r²SCAN run on intermetallic LaMg₃Ni (No. 11) finished: Drude plasma energy ħΩ_p = 3.10 eV, v_F,rms = 4.06 ×10⁵ m/s, ρ_0 × λ = 22.2 ×10⁻¹⁶ Ω m², lowest Drude plasma frequency = 2.62 eV, largest principal plasma frequency = 3.43 eV, product of resistivity and electron mean free path along the most favourable axis = 18.6 ×10⁻¹⁶ Ω m²